When TaTi₅C₆ (space group P3̄m1) is calculated with GGA-PBEsol, the energy of formation is -0.91 eV per atom.